formula	space group	method	cell volume per atom [A^3/atom]
Ga4CoY	#63	DFT (r2SCAN)	17